Computed values

amorphous SiO2 with 4.1 OH per nm², surface O atom (bonded to Si, and to Si of the adsorbate; 0.3 Å below the adsorbate-free surface's top heavy atom; one of 2 alike) beside the adsorbed product of the step O-H* + O-SiCl3* → (O)2SiCl2* + HCl (earlier: SiCl4 binds at O-H and loses Cl as HCl), coverage 0.69 per nm² by r2SCAN+rVV10 (remark: one small patch, and a learned potential made the glass; the surface is metastable, as it has a lower form; the product may have lower forms) → internuclear distance of the oxygen-silicon bond 1.63 Å, oxygen–silicon bond distance to the adsorbate 1.62 Å
β-Si3N4 [P63/m], Hf on Si's site next to interstitial O, charge -2, C1 but nearly Cs symmetry by PBEsol at r2SCAN's lattice → O–Si bond length at the defect 1.651 Å
Si(111), with one OH on each top Si atom, surface O atom (bonded to Si, and to Mo of the adsorbate; 0.1 Å below the adsorbate-free surface's top heavy atom) beside the adsorbed product of the step O-H* + MoO2Cl2 → O-MoO2Cl* + HCl, coverage 0.87 per nm² by r2SCAN+rVV10 (remark: an idealized termination; the product may have lower forms) → internuclear distance of the oxygen-silicon bond 1.70 Å, oxygen–molybdenum bond distance to the adsorbate 1.82 Å
OH-terminated 4H-SiC(0001) (one OH per surface Si atom), surface O atom (bonded to Si, and to Mo of the adsorbate; level with the adsorbate-free surface's top heavy atom) beside the adsorbed product of the step O-H* + MoO2Cl2 → O-MoO2Cl* + HCl, adsorbed at an areal density of 1.02/nm² by r2SCAN+rVV10 (remark: an idealized termination; the product may have lower forms) → internuclear distance of the oxygen-silicon bond 1.62 Å, oxygen–molybdenum bond distance to the adsorbate 1.92 Å